DFT results

| formula | symmetry | case | theory | remark | ballistic electrical conductance per unit transverse length [G₀/nm] | Sharvin conductance per unit area [×10¹⁵ S/m²] | ratio of ballistic conductance per cross-sectional area to that of the bulk | relative conductivity σ/σ_bulk (constant-τ approximation, same τ for both) |
|---|---|---|---|---|---|---|---|---|
| hexagonal ruthenium metal | P6₃/mmc | unsupported 1.22-nm-thick nanosheet with (112̄0) faces, made, 9 atomic layers, 300 K, current along [0001] | PBEsol + non-self-consistent spin-orbit coupling on rescaled r2SCAN geometries | not checked against measurements; functionals differ widely on its moments | 16.0 | 1.02 | 0.617 | 0.294 |